Calculated properties

Compound	Space group	System	Functional	Result
V2BiTaO10	Pm, #6	in the unit cell of TaNbV2O10	PBE	⟨dNN⟩ 1.814 Å; mean distance between the bismuth site and the 6 closest atoms 2.088 Å
ZrTiSnSe6	-	sheet, -1.2% biaxial strain in its plane	PBEsol	E_vac − E_CBM 5.35 eV
AlCuCo	F-43m, #216	-	PBEsol	electronic DOS in a window of about ±0.2 eV centered on the Fermi energy 0.846 states/eV per atom; ⟨vF⟩ 3.026 10⁵ m/s; Voigt–Reuss–Hill shear modulus 11.57 GPa; Hill Young's modulus EH 33.80 GPa; elastic constant C11 154.1 GPa; elastic constant C12 135.9 GPa
AlPdLi2	F-43m, #216	-	r2SCAN	calculated E_gap 0.00 eV